Calculated properties

Formula, Space group, System, Functional, Remark, Workfunction [eV], lab value
InBi, P4/nmm, "(001) surface, d_slab = 10.0 Å", GGA-PBE, -, 4.35, -
NbMoS3Se, Cm, "sheet, 2 layers", DFT-LDA, doubtful, 6.21, -
Ti, Fm-3m, "(110) surface, 11.5 Å film", GGA-PBE, -, 3.32, Ti (P63/mmc): work function = 4.16 eV (mean of literature values)
RuNiGe2, P4/mmm, "(110) surface, d_slab = 8.5 Å", GGA-PBE, -, 4.59, -